PET-OMat-S+D3(BJ) (machine-learned potential) gives ZnSnSe2 in R3m, No. 160 a ΔHf of -0.40 eV per atom. SevenNet-l3i5+D3(BJ) (machine-learned potential) gives ScBaO2I in Cmcm, No. 63 a ΔHf of -2.84 eV per atom.